formula, symmetry, method, remark, energy of mixing from Cs2AgInCl6 and Cs2AgInF6 in the Fm-3m structure [meV/atom]
Cs2AgInCl2F4, "I4/mmm, #139", r2SCAN+D3(BJ), doubtful: it includes the strain energy of another functional's geometry, 55.43